PBE0-D3(BJ)/SMD//B3LYP-D4 gives Ga–N bond cleavage in Ga(OH)2(H2O)-NHGa(OH)2(H2O) (a cluster model of GaN) by HF in aqueous solution (3 further explicit waters, etchant at 1 mol/L, a path on which the metal first binds the new group) (remark: this method missed its lab check; includes the metal's uptake of water; the metal may hold too few waters; forms with a further bridge, which can be much lower, were left out) a Gibbs energy of the first transition state relative to the separated reactants (Ga-F forms, 25 °C) of 3.5 kJ/mol.

r²SCAN+rVV10 gives the etch step (*Ge)(*GeH)2GeH + H2(g) → (*GeH)2GeH2 + *GeH (H2 breaking the Ge-Ge back bond) on hydrogen-terminated germanium (110) with one Ge-H bond per top-layer atom (1.36 nm² cell) (remark: not checked against measurements) an adsorption energy before reaction (negative if bound) of -0.03 eV and a reaction energy (from the separated reactants to the product) of 0.61 eV.

r²SCAN+rVV10 predicts that the reaction I* + H* → HI(g) (recombinative desorption) at the two atoms of one dimer (Ge-I and Ge-H) on (001)-oriented Si with an otherwise Cl-saturated 2×1 surface reconstruction (2.36 nm² cell) (remark: its k-points omit Γ, so the gap may be too wide) has a highest occupied level of the slab (before the step, relative to vacuum) of -6.31 eV, a lowest unoccupied level of the slab (before the step, relative to vacuum) of -4.46 eV and a highest occupied level of the slab (after the step, with any gaseous product gone, relative to vacuum) of -6.19 eV.

ωB97X-D3(BJ) gives the homogeneous gas-phase protolytic reaction between TaFI4 and HF producing TaF2I3 and HI a reaction entropy at 298 K and 1 bar of 4.4 J/(mol K) and a zero-point contribution to the reaction enthalpy of -6.1 kJ/mol.

DFT (r2SCAN) gives interstitial H (charge -1; with two electrons trapped on metals) in amorphous In-Ga-Zn oxide (In:Ga:Zn = 4:1:1) (remark: not checked against measurements; a learned potential made the glass; with the core hole its sign may differ; some sites may ionize in a larger cell; some sites aren't minima in HSE06; most sites include a lasting rearrangement of the glass; most sites are probably less stable than at charge +1) a scatter (1σ) of the initial-state O 1s binding-energy shift (among 30 sites, each averaged over the O other than a hydroxyl's within 4 Å of the defect, relative to the same atoms without it) of 0.09 eV.

r²SCAN+rVV10 gives the band of the C-H stretch of CH3 bonded to N (the higher in wavenumber of 2 such; 2 modes per cell) at the reacting site after the step SiMe3(NMe2) → SiMe3* + NMe2* on bare (110) surface of InAs (1.6 nm² cell) (remark: not checked against measurements; the product may have lower forms) an infrared intensity (per cell, field normal to the surface) of 87 km/mol.

HSE06 on r²SCAN geometries gives an O atom (of a hydroxyl; neighbours In at 2.15 Å (which has 5 O), In at 2.16 Å (5 O), In at 2.33 Å (6 O); H at 0.968 Å; 0.97 Å from the defect) at interstitial H (charge +1; as a hydroxyl; nearest metals In at 2.7 Å, In at 2.7 Å, In at 2.9 Å, Zn at 3.1 Å and In at 3.1 Å) in amorphous phase of In-Ga-Zn-O with 10:1:1 cation stoichiometry (remark: such values missed their lab check; a learned potential made the glass) a quadrupole coupling C_Q of ¹⁷O of -6.92 MHz and a field-gradient asymmetry η of 0.68.

RPBE on rescaled r²SCAN geometries gives interstitial C in Ti2AlN in P63/mmc (most stable site, C takes a site of N and pushes that atom out, C next to 6 Ti, host N displaced off the lattice sites, C taken from diamond) (remark: not checked against measurements; the lowest interstitial has a host atom off its site, which may take a high barrier to reach; in the undisturbed crystal it would dissolve less, bind to vacancies more strongly and perhaps move faster) a solution energy (without zero-point energy) of 0.45 eV.

r²SCAN+rVV10 predicts that the band of the Hf-O stretch of O bonded to Hf and three Mg (mixed with the Mg-O stretch of O bonded to Hf and three Mg; skeletal bend at Mg bonded to six O; one mode per cell) at the reacting site after the step O-H* + HfCl4 → O-HfCl3* + HCl on MgO(111) bearing 13.1 bridging OH per nm² (0.9 nm² cell) (remark: such values missed their lab check in r2SCAN+rVV10; the product may have lower forms) has a harmonic wavenumber of 712 cm-1.

r²SCAN+rVV10 predicts that the reaction Ge-Se + H2 → Ge-H + H-Se of one molecule with one Ge-Se bond in non-crystalline GeSe (at one 2.52 Å bond picked as typical, with the attacked Ge bonded to 3 Se, and the leaving Se to 2 Ge at an angle of 109° to the bond) (remark: barely checked against measurements; a learned potential made the glass; probably about 0.2 eV too low, to judge by coupled cluster on molecules; the attacked bond doesn't fully break) has an activation barrier (from the molecule's lowest state beside the bond) of 1.44 eV.

rev-vdW-DF2 predicts that the band of the bend of OH bonded to Zr (mixed with the motion of the slab's own bonds; torsion of OH bonded to Si; one mode per cell) at the reacting site before the step Zr-O-H* + HfCl4 → Zr-O-HfCl3* + HCl (earlier: ZrCl4 binds at O-H and loses Cl as HCl, then H2O replaces the grafted group's Cl with OH, releasing HCl (three times)) on α-cristobalite SiO2(101) with a single-silanol density of 4.9 nm⁻² (1.6 nm² cell) (remark: not checked against measurements; less sure, as it couples to atoms that were held) has an infrared intensity (per cell, field normal to the surface) of 0.0 km/mol.

LC-ωPBE-D3(BJ)/SMD//B3LYP-D4 gives cleavage of the scandium-nitrogen (Sc-N) bond of the ScN model cluster ScCl2(H2O)-NHSc(OH)2(H2O) by H2O2 in water, the O-O bond of H2O2 remaining whole (3 further explicit waters, etchant at 1 mol/L, an alternative to the lowest path found, a path on which the metal first binds the new group) (remark: this method missed its lab check; the metal has fewer neighbors than in many solids, so may react far more easily than its film; the metal may hold too few waters; ωB97M-V's barriers on metals are below measured ones; forms with a further bridge, which can be much lower, were left out) a Gibbs energy barrier at 25 °C (largest rise from the reactants or any minimum reached first) of 60.1 kJ/mol.

DFT (r2SCAN) gives a Zn atom (bonded to 5 O; 3.91 Å from the defect) at an O vacancy holding two H (charge +2; as one H on metal and a hydroxyl; the missing O was bonded to 1 Ga and 3 Zn; nearest metals Ga at 1.7 Å, Zn at 2.3 Å, Zn at 2.8 Å, Zn at 3.0 Å and Zn at 3.4 Å) in a-Ga-Zn-O (cation ratio Ga:Zn = 1:2) (remark: not checked against measurements; a learned potential made the glass; without the cell's charged background, about 0.2 eV higher per unit of positive charge; with the core hole its sign may differ) an initial-state Zn 1s binding-energy shift (relative to its element's mean in the defect-free film) of -0.05 eV and an initial-state Zn 1s binding-energy shift (relative to the same atom without the defect) of -0.03 eV.

r²SCAN+rVV10 in VASP predicts that a single Ru adatom on monolayer MoSe2 (remark: this method missed its lab check on barriers) has a hopping diffusion barrier in the easiest direction of 0.961 eV.

rev-vdW-DF2 on r²SCAN+rVV10 geometries gives the reaction Si-O + NH3 → Si-NH2 + H-O of one molecule with one Si-O bond in non-crystalline Y2Si2O7 (at one 1.67 Å bond picked as typical, with the attacked Si bonded to 4 O, and the leaving O to 2 Si at an angle of 123° to the bond) (remark: the same calculation in r2SCAN+rVV10 missed its lab check on reaction energies; a learned potential made the glass; other bonds change too; the search is unsure in glasses with a metal) a reaction energy (from the free gas and the empty glass, negative if favourable) of 1.24 eV.

DFT (r2SCAN) gives an O vacancy with added N near the interface of amorphous HfO2 on amorphous In2O3 (6.5 Å into the amorphous In2O3 from interface 1) (remark: one site in one model; a lower structure may be missing; the defect moves or rebonds away from this site; includes a wider rearrangement of the stack; an unsure charge correction; its depth differs with its charge; not checked against measurements) a binding energy (positive if bound) relative to a free N atom (Fermi level at the VBM of amorphous In2O3) of 8.81 eV, a binding energy (positive if bound) relative to a free N atom (Fermi level at mid-gap of amorphous In2O3) of 7.12 eV and a binding energy (positive if bound) relative to a free N atom (Fermi level at the CBM of amorphous In2O3) of 5.43 eV.